ε-Ag3Sn [Pmmn], +1.2% biaxial strain in the (001) plane | DFT (PBEsol) (remark: doubtful) | energy relative to the unstrained cell 2.083 meV/atom
GeN4Si2 [R3m] | hybrid DFT (HSE06) | calculated band gap 3.90 eV
HfNb2O10Zr2 [R-3m], ε_biax = +1% in the (0001) plane | SevenNet-0 (machine-learned potential) | energy relative to the unstrained cell 1.622 meV/atom | mean in-plane stress, positive in tension 2.359 GPa
TaWC2 [Pmm2] | PET-OMAD-S (machine-learned potential) | volume 10.8 Å³ per atom
manganese diboride [P6/mmm], ε_biax = -0.8% in the (0001) plane | DFT (PBEsol) | strain normal to the (0001) plane 0.672 %
niobium diantimonide [C2/m], ε_biax = +0.8% in the (010) plane | DFT (r2SCAN) | energy relative to the unstrained cell 1.847 meV/atom | mean in-plane stress, positive in tension 1.701 GPa
AlGaIn2N4 [Cm], ε_biax = +0.5% in the (100) plane | DFT (PBEsol) | volume 13.2 Å³ per atom
4H-SiC [P63mc], -2.4% biaxial strain in the (0001) plane | PBEsol+D3(BJ) | energy relative to the unstrained cell 23.69 meV/atom | mean in-plane stress, positive in tension -16.08 GPa
Li2NbO6Ta [R3], under uniaxial strain of -3% in the [0001] direction, other dimensions fixed | DFT (PBEsol) (remark: doubtful) | electron effective mass 1.38 electron masses
HfN2V [P-6m2] | PET-MAD-S 1.6 (machine-learned potential) | shear modulus (Hill average) 185.1 GPa | Young's modulus (Hill average) 454.0 GPa | elastic constant C11 525.5 GPa | elastic constant C12 162.1 GPa | elastic constant C13 117.9 GPa | elastic constant C33 646.1 GPa
Ba3FeO6Rh [R-3c] | PBE+U | lattice constant a 10.17 Å | lattice constant c 11.30 Å
Pb5SSeTe3 [I4mm] | DFT (PBE) | volume 32.8 Å³ per atom
MgZnO2 [R-3m] | WC (remark: doubtful: it includes the strain energy of another functional's geometry) | energy relative to the Fmm2 structure -15.28 meV/atom
Al4CuTi [Amm2] | DFT (PBE) | volume 15.2 Å³ per atom
TlI-type tin monosulfide, +1.2% strain applied along the [001] axis | rev-vdW-DF2 | electron effective mass 0.20 electron masses; vs measured: unstrained SnS (Pnma): electron mass 0.45 m_e (density-of-states, approximate)
ordered Zr0.25Ti0.75O2 [P1] | DFT (PBE) | volume 10.7 Å³ per atom